| Formula | Space group | Functional | E_f [eV per atom] |
|---|---|---|---|
| Ir₃ZnGa₂ | P4/mmm | DFT-PBEsol | -0.37 |